Simulation summary

Platinum on the niobium site in CrB-type niobium monoboride (sublattice concentration 1/14) was studied in HISS+SOC, where its density of states within about 0.4 eV of the Fermi level equals 0.233 states/eV per atom.
A15 Ta3Pt was studied in DFT-HSE06, where its density of states within about 0.4 eV of the Fermi level equals 0.732 states/eV per atom.
Tin on the arsenic site in tetragonal SrFeRhAs2 in No. 119 (x_Sn = 25%) was studied in vdW-DF3-opt2, where its density of states within about 0.4 eV of the Fermi level equals 0.624 states/eV per atom.
Within HSEsol, Mo3SnS4Se4 in P3m1 is found to have a density of states within about 0.4 eV of the Fermi level of 0.100 states/eV per atom.
Within r2SCAN+rVV10, a substitutional selenium dopant in alpha-elemental tin (sublattice concentration 1/32) (remark: doubtful: the average over energy may be far from the value at the Fermi level itself, and can even change the other way) is found to have a density of states within about 0.4 eV of the Fermi level of 0.173 states/eV per atom.
A neutral vacant silicon site (site 5 of 7) in rhombohedral Ge2Si7C in No. 160 (30 atoms per supercell) was studied in r2SCAN-L, where its density of states within about 0.4 eV of the Fermi level equals 0.255 states/eV per atom.
A neutral Zr interstitial in MgZr6N in P-1 (24-atom cell) was studied in MS-PBEl, where its density of states within about 0.4 eV of the Fermi level equals 0.942 states/eV per atom.
Ru7Ir5 in P3m1 was studied in DFT (LDA), where its density of states within about 0.4 eV of the Fermi level equals 0.876 states/eV per atom.